When PbCuGe₂O₆ in #14 (temperature: 300) is calculated with r2SCAN+U (remark: without scattering by spins), the phonon thermal conductivity κ_ph in the direction where it is highest, from the Boltzmann equation with r2SCAN+U at 300 K is 2.40 W/(m·K), the r2SCAN+U BTE mean phonon thermal conductivity at 300 K neglecting phonon-isotope scattering is 1.88 W/(m·K), the r2SCAN+U phonon thermal conductivity in the a direction at 300 K from Boltzmann transport theory is 1.42 W/(m·K), the r2SCAN+U phonon thermal conductivity in the b direction at 300 K from the Boltzmann transport equation is 1.82 W/(m·K) and the κ_L along c at 300 K (r2SCAN+U, phonon BTE) is 2.29 W/(m·K).